Computed values

Fe substituting for Ru in Ca2La2Ru (space group P2/m) (1 in 6) was studied in DFT-PBEsol, where its average DOS within approximately ±0.4 eV of the Fermi level equals 0.978 states/eV per atom. Within HSE12, rhombohedral Ti2Ni2Zn3 (space group No. 166) is found to have an average DOS within approximately ±0.4 eV of the Fermi level of 0.310 states/eV per atom. Within DFT-PBEsol, the point defect P_S in α-NiS (under -1.5% of biaxial strain in the (0001) plane, 8.33% P) is found to have an average DOS within approximately ±0.4 eV of the Fermi level of 0.668 states/eV per atom. Within DFT-HSE06, the point defect Al_Pd^× (next to 1 Al, 6 Pd and 7 Sc) in trigonal Sc2Pd3Al (space group No. 164) (48-atom cell) is found to have an average DOS within approximately ±0.4 eV of the Fermi level of 0.418 states/eV per atom. The point defect As_N in orthorhombic Ti3InN (space group No. 65) (1 in 6) was studied in DFT-HSE06, where its average DOS within approximately ±0.4 eV of the Fermi level equals 0.477 states/eV per atom. Within HSEsol, a neutral Zr vacancy in HfZrTaSi6 (space group P2) (36-atom cell) is found to have an average DOS within approximately ±0.4 eV of the Fermi level of 0.266 states/eV per atom. Within r2SCAN+SOC, the point defect Va_Au^× (6-fold site) in tetragonal Au5AgGa2 (space group No. 140) (32-atom cell) is found to have an average DOS within approximately ±0.4 eV of the Fermi level of 0.264 states/eV per atom. Within DFT-HSE06, Hf3Ti7Ga3Sb3 (space group P-62m) is found to have an average DOS within approximately ±0.4 eV of the Fermi level of 0.449 states/eV per atom. Within mBEEF, Tl substituting for Al in SrRhAl4Si2 (space group P4/mmm) (1 in 16) is found to have an average DOS within approximately ±0.4 eV of the Fermi level of 0.226 states/eV per atom. Si substituting for C in α-Ta2C (space group P-3m1) (1 in 9) was studied in DFT-HSE06, where its average DOS within approximately ±0.4 eV of the Fermi level equals 0.215 states/eV per atom. The point defect Cl_S in trigonal ordered NbWS0.5Te3.5 (space group No. 156) (1 in 4) was studied in rVV10, where its average DOS within approximately ±0.4 eV of the Fermi level equals 0.553 states/eV per atom. monoclinic Zr12Fe6Al17Ni (space group No. 5) was studied in DFT-HSE06 (remark: not the ground state), where its average DOS within approximately ±0.4 eV of the Fermi level equals 0.487 states/eV per atom, its spin polarisation of the electronic states near the Fermi level equals 18.58 % and its largest atomic spin magnetic moment equals 3.051 Bohr magnetons.